Simulation summary

Compound; Space group; System; Functional; Remark; Result; experiment
rhombohedral ordered Sc0.5In0.5N; R-3m, #166; +1.5% strain along [0001], no Poisson relaxation; PBE; -; "lowest optical phonon at the zone centre (negative if imaginary) 115.3 cm⁻¹; mean electronic relative permittivity 9.381"; -
cubic PtS2 (platinum disulfide); Fd-3m, #227; keeping the SnS2 lattice; PET-OMat-S (machine-learned potential); -; lowest optical phonon at the zone centre (negative if imaginary) 98.83 cm⁻¹; -
trigonal Zn3S2Se; P3m1, #156; -; Stillinger-Weber (force field); -; lowest optical phonon at the zone centre (negative if imaginary) 78.97 cm⁻¹; -
Na2Te; Fm-3m; +0.8% uniaxial strain along [111]; PW91; -; "lowest optical phonon at the zone centre (negative if imaginary) 128.8 cm⁻¹; mean electronic relative permittivity 4.276"; -
Zr3Sn3N8; R3; -; MACE-MPA-0 (machine-learned potential); -; lowest optical phonon at the zone centre (negative if imaginary) 64.59 cm⁻¹; -
HP3-silicon disulfide; -; -; PBE; -; lowest optical phonon at the zone centre (negative if imaginary) 115.2 cm⁻¹; -
wurtzite AlP; P63mc; -2.4% biaxial strain in the (11-20) plane; r2SCAN; -; lowest optical phonon at the zone centre (negative if imaginary) 103.7 cm⁻¹; -
tetragonal Ru2Pd3Si10; I4/mmm, #139; -; PET-OMat-S (machine-learned potential); -; lowest optical phonon at the zone centre (negative if imaginary) 29.80 cm⁻¹; -
tetragonal BaTaAu4Al4; P4mm, #99; -; PET-OMat-S (machine-learned potential); -; lowest optical phonon at the zone centre (negative if imaginary) 26.19 cm⁻¹; -
trigonal TiSi3C4; P3m1, #156; -; PET-OMAD-S (machine-learned potential); -; lowest optical phonon at the zone centre (negative if imaginary) 123.8 cm⁻¹; -
tetragonal NaCuSe; P4/nmm, #129; +2% axial strain in the [110] direction; CHGNet 0.3.0 (machine-learned potential); -; lowest optical phonon at the zone centre (negative if imaginary) -53.07 cm⁻¹; -
ScPb2TaO6; P4/mmm; -; SevenNet-0 (machine-learned potential); -; lowest optical phonon at the zone centre (negative if imaginary) -154.4 cm⁻¹; -
orthorhombic YScCoNi; Pmc2_1, #26; -; SevenNet-0 (machine-learned potential); doubtful: it relaxed to a cell whose proportions differ from the given one's by over 8%; lowest optical phonon at the zone centre (negative if imaginary) 67.01 cm⁻¹; -
WMoS2Se2; P-6m2; -; r2SCAN+D3(BJ); -; lowest optical phonon at the zone centre (negative if imaginary) 28.21 cm⁻¹; -
monoclinic Sc2GaAl3N6; Cm, #8; -; PET-OMAD-S+D3(BJ) (machine-learned potential); -; lowest optical phonon at the zone centre (negative if imaginary) 175.3 cm⁻¹; -
tetragonal BaSe3 (barium triselenide); P-42_1m, #113; -; PBEsol; -; lowest optical phonon at the zone centre (negative if imaginary) 59.12 cm⁻¹; -
WS2 (tungsten disulfide); -; two-dimensional structure, uniaxially strained by +1% along a shortest lattice vector; rSCAN; -; lowest optical phonon at the zone centre (negative if imaginary) 293.5 cm⁻¹; -
half-Heusler LuNiBi; F-43m, #216; biaxially strained by -1.5% in the (001) plane; PBE; -; lowest optical phonon at the zone centre (negative if imaginary) 120.2 cm⁻¹; -
tetragonal Ag4FCl3; P4/mmm, #123; -; PBEsol; -; lowest optical phonon at the zone centre (negative if imaginary) 13.70 cm⁻¹; -
tetragonal GaSn; I-4m2, #119; -; optB88-vdW; -; lowest optical phonon at the zone centre (negative if imaginary) 34.16 cm⁻¹; -
Co2CuAl; P-6m2; -; EAM (force field); -; lowest optical phonon at the zone centre (negative if imaginary) 79.47 cm⁻¹; -
cubic V4C3N; Pm-3m, #221; -; PET-OMat-S (machine-learned potential); -; lowest optical phonon at the zone centre (negative if imaginary) 125.6 cm⁻¹; -
orthorhombic WCr2B3; Amm2, #38; -; PET-OMat-S (machine-learned potential); -; lowest optical phonon at the zone centre (negative if imaginary) 128.8 cm⁻¹; -
t-hafnium oxide; -; biaxially strained by -1.5% in the (001) plane; PBEsol; -; "lowest optical phonon at the zone centre (negative if imaginary) 111.6 cm⁻¹; mean electronic relative permittivity 5.128"; unstrained HfO2 (phase not stated): electronic permittivity 4 (refractive index squared)
orthorhombic ordered Ba0.5Ca0.5TiO3; Amm2, #38; -; r2SCAN; -; "lowest optical phonon at the zone centre (negative if imaginary) 23.42 cm⁻¹; mean electronic relative permittivity 5.315; long-wavelength refractive index (mean over directions) 2.305"; -
willemite-II Si3N4; I-43d; +2% uniaxial strain along [111], other dimensions held; GFN1-xTB (tight binding); -; lowest optical phonon at the zone centre (negative if imaginary) 235.2 cm⁻¹; -
trigonal In2AlN3; P-3m1, #164; -; vdW-DF-cx; -; lowest optical phonon at the zone centre (negative if imaginary) 114.1 cm⁻¹; -
wurtzite ZnO; P63mc; -0.8% biaxial strain in the (0001) plane; SevenNet-l3i5+D3(BJ) (machine-learned potential); -; lowest optical phonon at the zone centre (negative if imaginary) 86.52 cm⁻¹; -
orthorhombic ordered Ba0.5Ca0.5HfO3; Amm2, #38; -; LDA; -; lowest optical phonon at the zone centre (negative if imaginary) -98.42 cm⁻¹; -
tetragonal ordered PbZr0.5Ti0.5O3; P4mm, #99; biaxially strained by +2.4% in the (001) plane; PET-OMat-S (machine-learned potential); -; lowest optical phonon at the zone centre (negative if imaginary) -135.9 cm⁻¹; -
trigonal LaYO3 (lanthanum yttrium oxide); P-3m1, #164; biaxially strained by -0.5% in the (10-10) plane; PBEsol; -; lowest optical phonon at the zone centre (negative if imaginary) 72.82 cm⁻¹; -
rhombohedral In7P3Sb4; R3m, #160; -; PET-MAD-S 1.6+D3(BJ) (machine-learned potential); -; lowest optical phonon at the zone centre (negative if imaginary) 21.87 cm⁻¹; -